| formula | symmetry | system | theory | result |
|---|---|---|---|---|
| PbGe3Si14C2 | Pm | +2% biaxial strain in the (100) plane | HSE06 | computed bandgap 0.20 eV |
| B2 cobalt monosilicide | - | -4.5% biaxial strain in the (001) plane | r2SCAN | spin polarisation near the Fermi level -24.63 %; maximum local spin moment 0.637 μ_B; average in-plane stress (σxx + σyy)/2 (tensile > 0) -4.894 GPa |
| Cs₂HfBr₅I | I4mm, no. 107 | -1% biaxial strain in the (110) plane | MACE-MPA-0+D3(BJ) (machine-learned potential) | total energy per atom referenced to zero strain 0.601 meV atom⁻¹; average in-plane stress (σxx + σyy)/2 (tensile > 0) -0.261 GPa |
| La₂Ni₄ZnGa₃ | P4̄m2, no. 115 | -1.2% uniaxial strain along [110] | r2SCAN | volume 17.3 Å³ per atom |
| CrNi₇ | Fm3̄m, no. 225 | - | r2SCAN | net magnetization 0.85 μ_B/atom |
| Al₆Si₅ | R3̄c, no. 167 | on the lattice of Al6Ge5 | PBEsol | reciprocal of the direction-averaged inverse hole effective mass 0.336 mₑ; Hill-averaged shear modulus GH 42.42 GPa; Young's modulus (Voigt–Reuss–Hill average) 104.5 GPa; elastic stiffness constant C11 118.2 GPa; elastic stiffness constant C12 35.38 GPa |
| TeBr | C2/m, no. 12 | +2.25% shear strain between [010] and [100] | rev-vdW-DF2 | total energy per atom referenced to zero strain 0.711 meV atom⁻¹; tangential stress 0.303 GPa |
| Sc₃TeS₂ | P3̄m1, no. 164 | - | r2SCAN+rVV10 | computed bandgap 0.00 eV |